PBE predicts that Tl6TaNbSe8 (P-43m, no. 215) has a theoretical density of 6.776 g/cm^3, a mean nearest-neighbour (NN) spacing of 2.745 Å, an a of 8.054 Å, an average distance from Nb to its 4 nearest neighbors of 2.419 Å and an average distance from Ta to its 4 nearest neighbors of 2.417 Å.